DFT results

InAlN₂ (space group I4̄2d, no. 122), (101) facet, outermost layer half a layer of N, subsurface In | DFT (r2SCAN) | filled surface states above valence top: 0.44 eV | empty surface states below conduction bottom: 0.52 eV | tensile surface stress averaged over directions: -0.2 N/m
Ba₂CaAl₂P₄ (space group C2/m, no. 12), K substituting for Ba | r2SCAN+rVV10 with HSE06 band edges | transition level above valence band (0/-1): 0.04 eV | transition level below conduction band (0/-1): 0.97 eV
GdCu₂Si₂ (space group I4/mmm, no. 139), (103) facet, outermost layer Cu, subsurface Si | DFT (r2SCAN) | work function: 4.13 eV
CsNdO₂ (space group P6₃/mmc, no. 194), (0001) facet, outermost layer half a layer of Cs, subsurface O, from the bulk band edges | DFT (r2SCAN) (remark: 4f levels left out) | electron affinity: -1.18 eV